Simulation summary

Task: estimate the RPBE on rescaled rev-vdW-DF2 geometries result for B out-diffusion at Al-terminated RuAl(100) (1.4 B atoms/nm², from its most stable site 2.15 to 4.3 Å deep to that up to 2.15 Å deep) (remark: not checked against measurements).
Answer: zero-point-exclusive overall barrier height 1.06 eV

Task: estimate the r2SCAN result for nitrogen at an interstitial site (N_i) in monoclinic hafnium oxide (charge +3, C1 symmetry, local vibrational mode: the 2nd highest of 3, mainly a stretch of O-N) (remark: its lab check passed, but had no case like this).
Answer: harmonic wavenumber 1179 1/cm, harmonic wavenumber after ¹⁴N → ¹⁵N isotopic substitution at the defect N atom 1154 1/cm and harmonic vibrational frequency with ¹⁸O substituted for ¹⁶O at an O site 1.28 Å from the defect N atom 1157 1/cm

Task: estimate the LC-ωPBE-D3(BJ)/SMD//B3LYP-D4 result for the cleavage of the Si–Ge bond by HF in water for the Si(SiH3)2(OH)-GeH3 cluster model of SiGe (3 further explicit waters, etchant at 1 mol/L, associative path) (remark: this method missed its lab check; the change with temperature is unreliable; ωB97M-V's barriers for Ge and SiGe are far above those from measured etch rates).
Answer: log10 of the Eyring rate constant per bond (s⁻¹) at 80 °C and 1 M etchant -2.4

Task: estimate the scalar-relativistic MP2 result for the H–Ti pair (neutral atoms, isolated) (lowest electronic state found, relative to the separate atoms) (remark: not checked against measurements).
Answer: energy relative to the separated atoms at R = 0.05 Å 4496.9 eV, energy relative to the separated atoms at R = 0.07 Å 2869.3 eV, energy relative to the separated atoms at R = 0.1 Å 1712.0 eV, energy relative to the separated atoms at R = 0.125 Å 1213.5 eV, energy relative to the separated atoms at R = 0.15 Å 906.8 eV and energy relative to the separated atoms at R = 0.2 Å 560.6 eV

Task: estimate the r²SCAN on r²SCAN+rVV10 geometries result for an S atom (in F3S; bonded to 3 F, and to 2 Ru of the surface) of reacted SF4 (split into F3S (on Ru) and F (on Ru)) on bare Ru(0001) surface (coverage 0.99 per nm²) (remark: other products may be lower).
Answer: atoms-in-molecules (AIM) charge on S in the ground state 1.51 e, Bader charge of S with the core hole (hole charge included) 0.92 e and Bader electron gain ΔN of the adsorbate in response to core ionization (overestimates the transferred charge) 1.11

Q: What does r²SCAN-D4//ωB97X-D3(BJ) give for the gas-phase dissociative electron attachment e⁻ + GaMe(Me-amd) → Ga(Me-amd)⁻ (rearranged) + CH3 (Me-amd: N,N'-dimethylacetamidinato) (remark: not checked against measurements)?
A: The thermodynamic threshold energy at 0 K is 1.38 eV.

Q: What does ωB97X-D3(BJ) give for gaseous GeF(OH)3⁻ (doublet, anion of: fluorotrihydroxygermane)?
A: The zero-point energy is 1.167 eV, the harmonic frequency of the softest vibrational mode is 130 1/cm and the max. harmonic vib. freq. is 3881 1/cm.

Task: estimate the PBEsol result for P42/nmc tetragonal HfO2, Ca on 6.25% of cation sites, compensating O vacancies on 3.12% of O sites (clamped to the polar phase's (111) plane at 0% biaxial strain, in its own lowest orientation, one quasi-random Hf30Ca2O62 cell) (remark: not checked against measurements; the tetragonal cell is distorted, and is tetragonal only on average).
Answer: ε_∞ (mean) 5.01

Task: estimate the r²SCAN molecular dynamics result for one impact of a neutral 25 eV Ar atom on chlorine-terminated silicon (100) in the 2×1 reconstruction (one Cl at each end of every dimer) (incident along the normal, on a line that passes 1.91 Å from Si 1.2 Å below the top and 0.14 Å from Si 2.5 Å below the top, slab at 0 K, depths below the host's highest atom, negative above it) (remark: one trajectory, not a mean).
Answer: E_kin of the slab at 557.2 fs 2.77 eV

Task: estimate the HSE06 ΔSCF result for a Ga atom (bonded to 3 N at 1.86 to 1.88 Å; 0.0 Å from the defect's centre; 1.1 Å into the GaN from the interface at the Ga face (0001) of GaN) at a Ga dangling bond (backed by three N) (charge +1; 1.1 Å into the GaN from the interface at the Ga face (0001) of GaN) in a stack of polar-oriented GaN with Si3N4 overlayers (remark: atoms' shifts narrowly missed their lab check; one small model of the interface).
Answer: Ga 2p BE shift (reference: mean line position inside defect-free GaN) 1.34 eV

Task: estimate the PBEsol result for Lu-doped wurtzite AlN with Lu on 8.33% of cation sites ((0001) film at -2% biaxial strain, one quasi-random Al44Lu4N48 cell, lowest unconstrained path found for polarization reversal in 48 formula units) (remark: not checked against measurements).
Answer: ferroelectric switching energy barrier 82.5 meV per formula unit

Task: estimate the HSE06+rVV10 on r²SCAN+rVV10 geometries result for one Li atom on free-standing monolayer 1H-MoSe2 with one Se vacancy in the upper face (remark: the same calculation in r2SCAN+rVV10 missed its lab check).
Answer: −ΔE_ads at the most stable site, relative to the free atom 2.79 eV and ΔE_min (ref. adatom on pristine sheet) -1.16 eV

Q: What does non-spin-polarized r²SCAN+rVV10//rev-vdW-DF2 in VASP give for the elementary step CH3CH2CH2C* + * → CH3CH2CHC* + H* on Rh(211) (remark: the same calculation in rev-vdW-DF2 missed its lab check; these minima needn't be the lowest)?
A: The forward barrier height from the neighboring reactant-side minimum to the saddle point is 0.521 eV and the E_TS − E(local minimum just after the TS) is 0.644 eV.

Task: estimate the r²SCAN+rVV10 result for β-Si3N4(0001) with 6.0 OH and 6.0 NH per nm², after replacing 2.0 OH per nm² by F (1.50 nm² cell) (remark: from a provisional projection; the starting surface has a lower form).
Answer: average ICOHP of the F-Si bonds for added F coordinated to 1 Si -8.77 eV and mean ICOBI per F–Si bond, added F with 1 Si neighbors 0.64

Q: What does ωB97M-V//r²SCAN+rVV10 give for HexSH adsorbed on hydroxylated anatase TiO2(001), with 4.7 terminal OH per nm² (coverage 0.78 per nm², intact) (remark: not checked against measurements; the real surface's reconstruction is left out)?
A: The energy of adsorption, negative when adsorption is favorable is -0.96 eV.

Q: What does r²SCAN+rVV10 give for the reaction Si-O + H2O → Si-OH + H-O of one molecule with one Si-O bond in Na2Si2O5 in the amorphous state (at one 1.67 Å bond picked for a low product, with the attacked Si bonded to 4 O, and the leaving O to 2 Si and 1 Na at angles of 92° and 150° to the bond, in the product) (remark: a learned potential made the glass; other bonds change too)?
A: The Si–O distance for the scissile bond (attacked to departing atom) is 3.81 Å, the distance from the molecule-derived O to the attacked Si site is 1.66 Å, the separation between the incoming molecule's O and the transferred H is 3.80 Å and the leaving O–transferred H separation is 1.00 Å.

Q: What does a mean-field microkinetic model on optB88-vdW//rev-vdW-DF2 (worse than guessing on published processes) give for Mo-on-Mo(110) thermal ALD with (C5H5)Mo(CO)2NO dosed before H2O in each cycle (doses: 10 Pa for 2 s then 100 Pa for 10 s, with 5 s purges) (remark: this model missed its lab check; the model has no sink for the precursor's carbon, so any that stays limits growth; saturation is unsure, as dense layers rebuild the surface; no growth of Mo, with solid MoO2 favoured; that may be false, as this functional puts deposition too far uphill)?
A: The net Mo growth per cycle at 300 °C is 0.00 atoms/nm².

Task: estimate the r2SCAN result for an In atom (with a share of the trapped electrons; neighbours O at 2.09, 2.31, 2.35 and 2.45 Å; nearest metal Ga at 2.82 Å; 1.87 Å from the defect) at an O vacancy (charge 0; the missing O was bonded to 1 In and 2 Ga; nearest metals Ga at 1.7 Å, In at 1.9 Å, Ga at 2.4 Å, In at 3.3 Å and Ga at 3.4 Å) in amorphous InGaZnO4 (cooled at 3 K/ps) (remark: a learned potential made the glass).
Answer: n_s(defect) − n_s(no defect) within the same atom's sphere 0.15

Task: estimate the PBEsol with a finer k-mesh on r²SCAN+rVV10 geometries result for a short-circuited Al(111)/wurtzite Al0.67Sc0.33N(0001)/Al(111) capacitor (8 cation planes thick, ordered alloy with zigzag chains of the rarer cation, fcc Al strained to fit the film, abrupt single-domain model, with 1/3 O added for each outermost cation at its top interface, polarized toward the top interface) (remark: not checked against measurements; an electrode reconstructed; an electrode reconstructed in the reference capacitor; includes any change in the interface's reconstruction).
Answer: uncorrected reaction energy for adding oxygen to the stoichiometric interface from O2 at 0 K -4.51 eV per O added

Task: estimate the transition-state theory on r²SCAN+rVV10 (no better than guessing on published processes) result for the initial uptake of Hf(NO3)4 after the inhibitor acetylacetone (enol) (100 Pa; a layer with a one-molecule gap in each cell wherever it stays) on bare W(110) versus amorphous Si3N4 with 4.3 NH2 and 4.3 NH per nm² (precursor at 10 Pa) (remark: this method missed its lab check on sticking probabilities; first steps on ideal surfaces, not a film's selectivity; one patch of a glass that a learned potential made; the slab has a lower form; this approach missed its lab check on selectivity; uptake on Si3N4 may be too high; uptake on W(110) may be too high).
Answer: log10 of the relative uptake rate on W(110) versus Si3N4 at 150 °C 0.0, log10 of the relative uptake rate on W(110) versus Si3N4 at 250 °C 0.7 and log10 of the relative uptake rate on W(110) versus Si3N4 at 350 °C 1.7

Q: What does r²SCAN on r²SCAN+rVV10 geometries give for the reaction Si-O + H2O → Si-OH + H-O of one molecule with one Si-O bond in low-k organosilicate glass (SiCOH) with a 1:3 CH3:Si ratio (Si30C10O55H30 supercell) (lowest found in a search over such bonds) (remark: barely checked against measurements; the glass is a bond-switching model; probably about 0.2 eV too low, to judge by coupled cluster on molecules)?
A: The transition-state energy relative to the gas-phase molecule and pristine glass is 0.69 eV.

Q: What does r²SCAN-D4/SMD//B3LYP-D4 give for the oxidation of the Si-Si linkage in Si(SiH3)2(OH)-SiH3 (a molecular model of silicon) in aqueous media with Br2 as the oxidant (3 further explicit waters, etchant at 1 mol/L, one-step oxidation) (remark: this method missed its lab check; a structure keeps a stray imaginary mode)?
A: The complexation free energy at 25 °C (reactant complex minus separated reactants) is 18.1 kJ/mol.

Task: estimate the PBEsol + a Boltzmann size-effect model result for hcp Re (P63/mmc) ((10-10) top surface, current along [-12-10], single crystal with fully diffuse surfaces) (remark: the lattice has imaginary phonons at 295 K in one or more functionals).
Answer: thin-film resistivity at 295 K and 5 nm thickness 20.7 uOhm cm, thin-film resistivity at 295 K and 10 nm thickness 17.3 uOhm cm and thin-film resistivity at 295 K and 20 nm thickness 15.6 uOhm cm

Task: estimate the LDA result for zinc-substituted bulk GaN in the graphite-like hexagonal phase (sheets held planar, 12.5% of cations substituted, compensated by removing 4.17% of the nitrogen) (stress-free, one quasi-random Ga42Zn6N46 cell) (remark: the same calculation in HSE06 missed its lab check).
Answer: calculated band gap E_g (counting any defect levels) 0.40 eV

Task: estimate the r2SCAN result for an extra Li atom in amorphous SiO2 of low density (charge +1, mean over cells) (remark: the glass is a bond-switching model).
Answer: Bader charge on the lithium (Li) atom before migration 0.92 e, M_tot (initial state of migration) 0 Bohr magnetons, first-neighbor distance of Li at the starting point of the migration path 2.00 Å and E_strain of the glass (initial state of migration) 0.53 eV

Q: What does PBE0-D3(BJ) give for gaseous InCl2(dmp) (dmp: 3-dimethylaminopropyl)?
A: The In-L bond length (L bound through Cl) is 2.360 Å, the In-L bond length (L bound through C) is 2.157 Å, the In-L bond length (L bound through N) is 2.352 Å, the IAO net atomic charge on the central indium atom is 0.91 e and the QTAIM atomic charge q(In) at the central atom is 1.48 e.

Q: What does PBE0-D3(BJ)//ωB97X-D3(BJ) give for gaseous FeO(OH)2 (name: dihydroxooxoiron) (remark: not checked against measurements)?
A: The vertical IP is 10.29 eV, the EA_v is 2.09 eV and the anion vertical detachment energy is 3.18 eV.

Q: What does transition-state theory on optB88-vdW//r²SCAN+rVV10 give for trichloro(cyclopentadienyl)hafnium adsorbed on a full inhibitor layer of bis(dimethylamino)dimethylsilane (bound by SiMe2(NMe2)2 → SiC4H12N* + C2H6N*; 1.3 per nm²), less one molecule per cell, on pristine W(110) (1.48 nm² cell, gas at 10 Pa) (remark: not checked against measurements; the inhibitors move aside, over an unknown barrier; with estimated vibrations)?
A: The log10(θ) at adsorption-desorption equilibrium for the intact molecule, 250 °C, reactions ignored is 0.0.

Q: What does scalar-relativistic LDA give for the F–Te pair (neutral atoms, isolated) (lowest electronic state found, head-on collision, by centre-of-mass energy) (remark: not checked against measurements)?
A: The distance of closest approach r_0 at E = 1000 eV is 0.4858 Å and the distance of closest approach r_0 at E = 3000 eV is 0.3189 Å.

Q: What does PBEsol ΔSCF on r²SCAN geometries give for a magnesium substitutional on aluminum (MgAl) in rhombohedral perovskite lanthanum aluminate (charge -1, atom: Al with 6 O at 1.84 to 1.92 Å, 3.8 Å from the defect) (remark: such values missed their lab check, which had only other elements)?
A: The Al 2p XPS chemical shift relative to the defect-free host is -0.25 eV.

Q: What does r2SCAN give for La-substituted polar orthorhombic Hf0.5Zr0.5O2 with La on 6.25% of cation sites and 1.56% of the O sites vacant to compensate it ((111) film at -1% biaxial strain, one quasi-random Hf15Zr15La2O63 cell, uniform polarization reversal with oxygen crossing the cation planes, through Pbcm) (remark: not checked against measurements)?
A: The ferroelectric switching energy barrier is 142.9 meV per formula unit, the energy of the polarization-reversed state with respect to the starting state, for a fixed dopant arrangement is 9.2 meV per formula unit and the half of the polarisation reversal 2P_s along the c-axis is 65.6 μC/cm2.

Task: estimate the HSE06 result for wurtzite AlN with Mg on 16.7% of the cation sites and Zr on 16.7% of the cation sites (stress-free, one quasi-random Al32Mg8Zr8N48 cell) (remark: not checked against measurements).
Answer: a 3.245 Å and unit-cell dimension along the c axis 5.032 Å